First-principles data

1. NiInSn (Ima2, no. 46): hybrid DFT (HSE06) (remark: doubtful) D(E) averaged from about 0.2 eV below to about 0.2 eV above E_F 0.360 states/eV per atom
2. TiCu3Zn4 (P4/mmm, no. 123): MS-PBEl D(E) averaged from about 0.2 eV below to about 0.2 eV above E_F 0.496 states/eV per atom
3. Zr2Nb2CN3 (P4mm, no. 99): r²SCAN+rVV10 D(E) averaged from about 0.2 eV below to about 0.2 eV above E_F 0.333 states/eV per atom
4. MgTiAuPd (F-43m): DFT (r2SCAN) D(E) averaged from about 0.2 eV below to about 0.2 eV above E_F 0.782 states/eV per atom, average band velocity magnitude at E_F 4.093 10⁵ m/s, ħω_p (directional average) 4.863 eV, ρ_0λ averaged over transport directions 9.655 10⁻¹⁶ Ω m²
5. LaZrCo2Ga2 (P-3m1): hybrid DFT (HSE06) D(E) averaged from about 0.2 eV below to about 0.2 eV above E_F 0.584 states/eV per atom
6. Ba2AgCu (R3m, no. 160), (11-20) biaxial strain, ε = -2%: PBEsol+D3(BJ) D(E) averaged from about 0.2 eV below to about 0.2 eV above E_F 0.683 states/eV per atom, average band velocity magnitude at E_F 3.671 10⁵ m/s
7. Pt2Pd2Mg (Immm, no. 71), in the Pt2Pd2Zn lattice: hybrid DFT (HSE06) D(E) averaged from about 0.2 eV below to about 0.2 eV above E_F 0.499 states/eV per atom
8. IrRh (R-3m, no. 166): DFT (PBEsol) D(E) averaged from about 0.2 eV below to about 0.2 eV above E_F 1.123 states/eV per atom, average band velocity magnitude at E_F 6.162 10⁵ m/s, ħω_p (directional average) 9.842 eV, unscreened plasma energy in the basal plane 9.971 eV, Drude plasma energy ħω_p along the c axis 9.577 eV, ρ_0λ averaged over transport directions 3.601 10⁻¹⁶ Ω m²
9. La2CuC (Immm), on the lattice of La2RuC: optB88-vdW D(E) averaged from about 0.2 eV below to about 0.2 eV above E_F 0.845 states/eV per atom, average band velocity magnitude at E_F 2.974 10⁵ m/s
10. TiTa3C2P2 (P3m1): hybrid DFT (HSE06) D(E) averaged from about 0.2 eV below to about 0.2 eV above E_F 0.210 states/eV per atom, Voigt–Reuss–Hill shear modulus 169.3 GPa, aggregate Young's modulus Y (VRH) 413.7 GPa, C11 422.1 GPa, C12 124.5 GPa, C13 174.0 GPa
11. HfTiAsP (P6_3mc, no. 186): DFT (LDA) D(E) averaged from about 0.2 eV below to about 0.2 eV above E_F 0.312 states/eV per atom
12. LaZnSi (P-6m2, no. 187), under biaxial strain of +3% in the (0001) plane, other dimensions fixed: r²SCAN+rVV10 D(E) averaged from about 0.2 eV below to about 0.2 eV above E_F 0.614 states/eV per atom, average band velocity magnitude at E_F 3.711 10⁵ m/s, energy relative to the unstrained structure 26.72 meV/atom, average in-plane stress (tensile positive) 6.121 GPa
13. CdSn2Se2Te (P3m1, no. 156), (0001) biaxial strain, ε = -1.5%: DFT (r2SCAN) D(E) averaged from about 0.2 eV below to about 0.2 eV above E_F 0.036 states/eV per atom, energy relative to the unstrained structure 3.087 meV/atom, average in-plane stress (tensile positive) -1.153 GPa
14. Ta3Al (Cmcm, no. 63): LDA (VWN) D(E) averaged from about 0.2 eV below to about 0.2 eV above E_F 0.530 states/eV per atom
15. TiCuAl2 (R3m, no. 160): revTPSS D(E) averaged from about 0.2 eV below to about 0.2 eV above E_F 0.404 states/eV per atom
16. CuSn (P2_1/m, no. 11): optPBE-vdW D(E) averaged from about 0.2 eV below to about 0.2 eV above E_F 0.390 states/eV per atom, average band velocity magnitude at E_F 9.754 10⁵ m/s